DFT results

Formula & Space group & Functional & Result \\
\hline
C$_{15}$H$_{18}$F$_{2}$O$_{4}$ & P2$_{1}$ & r2SCAN+rVV10 & mean Bader basin volume (C) 8.7 Å³; mean Bader basin volume (H) 6.2 Å³; mean Bader basin volume (O) 13.4 Å³; mean Bader basin volume (F) 14.3 Å³ \\
Ba3Zn2Si2 & C2/m & DFT (r2SCAN) & mean Bader basin volume (Ba) 30.4 Å³; mean Bader basin volume (Zn) 26.8 Å³; mean Bader basin volume (Si) 34.6 Å³ \\
Cs$_{2}$NaHgF$_{6}$ & Fm-3m & DFT (r2SCAN) & volume 18.1 Å³/atom \\
LaPdBi & P6$_{3}$mc & r2SCAN+rVV10 & states at the Fermi level per eV per atom of its element (La 5d) 0.14; states at the Fermi level per eV per atom of its element (La 4f) 0.014; states at the Fermi level per eV per atom of its element (Pd 4d) 0.024; states at the Fermi level per eV per atom of its element (Bi 6s) 0.001; states at the Fermi level per eV per atom of its element (Bi 6p) 0.030 \\
Sc$_{2}$VAuN & P4/mmm & DFT (r2SCAN) & field gradient Vzz (Sc) -4.96 ×10²¹ V/m²; field gradient's asymmetry (Sc) 0.10; quadrupole coupling size (Sc) 26.4 MHz; highest NQR line (Sc) 5.65 MHz; field gradient Vzz (V) -9.79 ×10²¹ V/m²; field gradient's asymmetry (V) 0.03 \\
La$_{4}$Rh$_{3}$Zn & Pmm2 & DFT (r2SCAN) & interband ε2 (0.5 eV) 73; interband ε2 (0.75 eV) 44; interband ε2 (1 eV) 26; interband ε2 (1.25 eV) 25; interband ε2 (1.5 eV) 24; interband ε2 (2 eV) 21 \\
RbK3Na2Bi2 & P3m1 & hybrid DFT (HSE06) & computed least direct gap 0.41 eV; computed band gap with spin-orbit coupling 0.00 eV \\
C$_{12}$H$_{10}$BrNO & P-1 & r2SCAN+rVV10 & elastic constant (C24) -4.7 GPa; elastic constant (C25) -2.6 GPa; elastic constant (C26) 0.6 GPa; elastic constant (C34) -1.9 GPa; elastic constant (C35) -3.3 GPa; elastic constant (C36) 2.0 GPa \\